First-principles data

Formula, Symmetry, Method, Result
La6Y5Sc, Immm, r2SCAN, "electrons per atom (filled shells, Sc 3d) 1.5; band centre from the Fermi level (filled shells, Sc 3d) -0.64 eV"
monoclinic Rb6Br2Cl3F, C2/m, r2SCAN+rVV10, electron effective mass 0.44 m_e